We ran DFT (r2SCAN) on BaAl2SnO6 (space group P4/mmm, #123) (same cell size and shape as BaTi2SnO6) and found that its optical reflectance for 589 nm light is 11.76 %, its real refractive index (589 nm) is 1.546, its extinction coefficient at 589 nm is 0.725, its real refractive index (193 nm) is 2.364 and its extinction coefficient at 193 nm is 0.862.
We ran hybrid DFT (HSE06) on Ga4P3Sb (space group I-42m) (remark: doubtful: the k-mesh, or the interpolation on it, may be too coarse) and found that its optical reflectance for 589 nm light is 30.02 %, its real refractive index (589 nm) is 3.423 and its extinction coefficient at 589 nm is 0.052.
We ran G0W0+BSE on Sn2O3H2 (space group R-3) and found that its optical reflectance for 589 nm light is 11.44 % and its real refractive index (589 nm) is 2.022.
We ran DFT (r2SCAN) on Nb2WO8 (space group Cm, #8) and found that its optical reflectance for 589 nm light is 18.24 %, its real refractive index (589 nm) is 2.491, its extinction coefficient at 589 nm is 0.011, its real refractive index (193 nm) is 1.410 and its extinction coefficient at 193 nm is 1.414.
We ran optPBE-vdW on CaZn7O12 (space group Im-3, #204) and found that its optical reflectance for 589 nm light is 60.73 %, its real refractive index (589 nm) is 0.889, its extinction coefficient at 589 nm is 2.343, its real refractive index (193 nm) is 1.811 and its extinction coefficient at 193 nm is 0.440.
We ran DFT (PBEsol) on Cu4Al (space group P213, #198) (biaxially strained by +1% in the (001) plane) and found that its optical reflectance for 589 nm light is 66.66 %, its real refractive index (589 nm) is 2.355, its extinction coefficient at 589 nm is 4.123, its real refractive index (193 nm) is 1.141 and its extinction coefficient at 193 nm is 1.743.
When SnMoSe4 (space group C2/m, #12) is calculated with DFT (LDA), the optical reflectance for 589 nm light is 32.22 %, the real refractive index (589 nm) is 2.644, the extinction coefficient at 589 nm is 1.525, the real refractive index (193 nm) is 1.598 and the extinction coefficient at 193 nm is 2.262.
We ran DFT (r2SCAN) on Na2N2F (space group C2/m, #12) and found that its optical reflectance for 589 nm light is 84.07 %, its real refractive index (589 nm) is 0.065, its extinction coefficient at 589 nm is 0.700, its real refractive index (193 nm) is 1.656 and its extinction coefficient at 193 nm is 0.079.
When W2AlInSe8 (space group Cm, #8) is calculated with r2SCAN-L, the optical reflectance for 589 nm light is 39.02 %, the real refractive index (589 nm) is 2.752, the extinction coefficient at 589 nm is 1.993, the real refractive index (193 nm) is 1.773 and the extinction coefficient at 193 nm is 1.977.
When Sc5GeS4 (space group I4/m) is calculated with DFT (PBEsol), the optical reflectance for 589 nm light is 37.07 %, the real refractive index (589 nm) is 2.650, the extinction coefficient at 589 nm is 1.877, the real refractive index (193 nm) is 1.962 and the extinction coefficient at 193 nm is 1.807.
We ran DFT (PBEsol) on RuCu3Ga5 (space group I-4m2) (at 20 GPa) and found that its optical reflectance for 589 nm light is 60.92 %, its real refractive index (589 nm) is 3.329, its extinction coefficient at 589 nm is 3.916, its real refractive index (193 nm) is 1.185 and its extinction coefficient at 193 nm is 2.231.
We ran DFT (PBEsol) on PtNi2Al3 (space group P4/mmm, #123) (same cell size and shape as MnNi2Al3) and found that its optical reflectance for 589 nm light is 39.68 %, its real refractive index (589 nm) is 2.215, its extinction coefficient at 589 nm is 2.086, its real refractive index (193 nm) is 1.917 and its extinction coefficient at 193 nm is 2.161.
When Al2CuInO5 (space group P3m1) is calculated with r2SCAN+rVV10, the optical reflectance for 589 nm light is 14.09 %, the real refractive index (589 nm) is 2.046, the extinction coefficient at 589 nm is 0.498, the real refractive index (193 nm) is 2.027 and the extinction coefficient at 193 nm is 0.415.
We ran DFT (PBEsol) on WMn2Ge (space group P4/mmm) (+1.5% biaxial strain in the (001) plane) and found that its optical reflectance for 589 nm light is 62.18 %, its real refractive index (589 nm) is 3.697, its extinction coefficient at 589 nm is 4.128, its real refractive index (193 nm) is 1.553 and its extinction coefficient at 193 nm is 2.847.
We ran DFT (PBEsol) on Co2Pt (space group Cm, #8) and found that its optical reflectance for 589 nm light is 70.08 %, its real refractive index (589 nm) is 2.584 and its real refractive index (193 nm) is 1.185.
When Ag6ZnGa (space group P-6m2, #187) (external pressure of 3 GPa) is calculated with DFT (PBEsol), the optical reflectance for 589 nm light is 81.93 %, the real refractive index (589 nm) is 0.923, the extinction coefficient at 589 nm is 4.090, the real refractive index (193 nm) is 1.031 and the extinction coefficient at 193 nm is 1.525.
We ran DFT (PBEsol) on Cd3ZnS3Se (space group P4/mmm, #123) and found that its optical reflectance for 589 nm light is 32.40 %, its real refractive index (589 nm) is 3.632, its extinction coefficient at 589 nm is 0.188, its real refractive index (193 nm) is 1.317 and its extinction coefficient at 193 nm is 1.992.
When Hg2ZnSeTe2 (space group P3m1, #156) (external pressure of 4 GPa) is calculated with DFT (PBEsol), the optical reflectance for 589 nm light is 36.33 %, the real refractive index (589 nm) is 3.513, the real refractive index (193 nm) is 1.488 and the extinction coefficient at 193 nm is 2.190.
When Cu2HgSnS2Se2 (space group P1, #1) (external pressure of 2 GPa) is calculated with DFT (r2SCAN), the optical reflectance for 589 nm light is 29.32 %, the real refractive index (589 nm) is 3.020, the extinction coefficient at 589 nm is 0.965, the real refractive index (193 nm) is 2.088 and the extinction coefficient at 193 nm is 1.639.
We ran DFT (PBEsol) on Pd3Au3In2 (space group Pmmm, #47) (ε_[001] = -1.5%, uniaxial) and found that its optical reflectance for 589 nm light is 61.08 %, its real refractive index (589 nm) is 2.335, its extinction coefficient at 589 nm is 3.588 and its extinction coefficient at 193 nm is 1.802.
We ran DFT (r2SCAN) on YPd5Se (space group P4/mmm, #123) (ε_[001] = +3%, uniaxial) and found that its optical reflectance for 589 nm light is 53.63 %, its real refractive index (589 nm) is 3.095, its extinction coefficient at 589 nm is 3.151, its real refractive index (193 nm) is 1.268 and its extinction coefficient at 193 nm is 1.791.
When Cd3SbBr3 (space group Pm-3m, #221) (biaxially strained by -1.2% in the (111) plane) is calculated with DFT (PBEsol), the optical reflectance for 589 nm light is 29.47 %, the real refractive index (589 nm) is 2.878, the extinction coefficient at 589 nm is 1.133, the real refractive index (193 nm) is 1.429 and the extinction coefficient at 193 nm is 1.233.
We ran DFT (r2SCAN) on Sn7Si2C3 (space group P3m1, #156) and found that its optical reflectance for 589 nm light is 60.67 %, its real refractive index (589 nm) is 2.521, its extinction coefficient at 589 nm is 3.639, its real refractive index (193 nm) is 1.253 and its extinction coefficient at 193 nm is 1.995.
When BaCa3O12 (space group C2, #5) is calculated with hybrid DFT (HSE06), the optical reflectance for 589 nm light is 7.010 %, the real refractive index (589 nm) is 1.720, the extinction coefficient at 589 nm is 0.000, the real refractive index (193 nm) is 2.016 and the extinction coefficient at 193 nm is 0.035.
We ran DFT (r2SCAN) on Sn2BiSbTe5 (space group P1) (P1 order with 33% unlike pairs) and found that its optical reflectance for 589 nm light is 61.43 %, its real refractive index (589 nm) is 3.779, its extinction coefficient at 589 nm is 4.043, its real refractive index (193 nm) is 1.400 and its extinction coefficient at 193 nm is 1.308.
We ran DFT (LDA) on Hf2VIn (space group P4/mmm, #123) (biaxially strained by +0.5% in the (001) plane) and found that its optical reflectance for 589 nm light is 52.93 %, its real refractive index (589 nm) is 4.328, its extinction coefficient at 589 nm is 2.897, its real refractive index (193 nm) is 1.175 and its extinction coefficient at 193 nm is 2.050.
We ran MS1 on La3Cu4Ge4 (space group I-43m, #217) and found that its optical reflectance for 589 nm light is 60.28 %, its real refractive index (589 nm) is 2.998, its extinction coefficient at 589 nm is 3.770, its real refractive index (193 nm) is 0.958 and its extinction coefficient at 193 nm is 2.091.
When Hg4Se3S (space group P-1) is calculated with HSE12 (remark: doubtful: the cells may differ in a second way, such as a distortion that only some of them made, so their differences needn't come from the stated change), the optical reflectance for 589 nm light is 23.92 %.
When discandium carbide (space group P-3m1, #164) (external pressure of 4 GPa) is calculated with DFT (r2SCAN), the optical reflectance for 589 nm light is 33.86 %, the real refractive index (589 nm) is 2.931, the extinction coefficient at 589 nm is 1.508, the real refractive index (193 nm) is 1.915 and the extinction coefficient at 193 nm is 1.607.
We ran revTPSS on ScAgGa (space group P-6m2, #187) and found that its optical reflectance for 589 nm light is 51.32 %, its real refractive index (589 nm) is 2.110, its extinction coefficient at 589 nm is 2.768, its real refractive index (193 nm) is 1.224 and its extinction coefficient at 193 nm is 2.145.
We ran DFT (PBEsol) on Ca3MgZn2N2Sb2 (space group Pm, #6) (same cell size and shape as Ca3MgZn2N2As2) and found that its optical reflectance for 589 nm light is 39.62 %, its real refractive index (589 nm) is 4.244, its extinction coefficient at 589 nm is 0.785, its real refractive index (193 nm) is 1.327 and its extinction coefficient at 193 nm is 2.003.
We ran AM05 on Na2Zn2GeSn (space group P-6m2, #187) and found that its optical reflectance for 589 nm light is 44.75 %, its real refractive index (589 nm) is 3.797, its extinction coefficient at 589 nm is 2.117, its real refractive index (193 nm) is 0.513 and its extinction coefficient at 193 nm is 1.771.